Computed values

triclinic CsVAsPS7 (P1, No. 1)
functional: TM
remark: doubtful: it includes the strain energy of another functional's geometry
ΔH_mix relative to CsVP2S7 (C2) and CsVAs2S7 (C2): -1.993 meV atom⁻¹